orthorhombic Zn2HgS2Se (space group Imm2) was studied in Stillinger-Weber (force field) (remark: without LO-TO splitting), where its top zone-centre optical mode equals 446 cm⁻¹.

Within r²SCAN, hexagonal GaW4GeC2 (space group P-6m2) (constrained to the V4GaGeC2 lattice) is found to have a basal-plane ρ_e-ph at 300 K of 24.44 μΩ·cm, a c-axis ρ_e-ph at 300 K of 79.34 μΩ·cm, an EPC constant λ of 1.102 and an electron mean free path at 300 K of 3.103 nm.